Simulation summary

With r2SCAN meta-GGA, we obtain for substitutional bismuth on the tin site (BiSn) (next to 1 Ge and 3 Sn) in Sn<sub>3</sub>Ge<sub>7</sub>Si<sub>2</sub> (space group P3m1) (1/9 substitution) a density of states within about 0.4 eV of the Fermi energy of 0.202 states/eV per atom.
Calculations on a neutral hydrogen interstitial defect (H<sub>i</sub>) in Nb<sub>2</sub>Pt<sub>9</sub>Au (space group P4/mmm) (24-atom simulation cell) with HSE06 hybrid DFT yield a density of states within about 0.4 eV of the Fermi energy of 0.230 states/eV per atom.